A neutral vacant Sr site in SrPdIn (P-6m2, No. 187) (36-atom cell, from the pure elements) was studied in HSE06 hybrid DFT (remark: doubtful: it includes the strain energy of another functional's geometry), where its formation energy E_f equals 2.60 eV. Within MACE-MPA-0 (machine-learned potential), a neutral Sb interstitial in InGa7PSb7 (Cm) (32-atom cell, from the pure elements) is found to have a formation energy E_f of 2.35 eV.